{"compound": "CoSnSi", "space_group": "F-43m", "method": "DFT (LDA)", "formation energy per atom [eV/atom]": -0.22}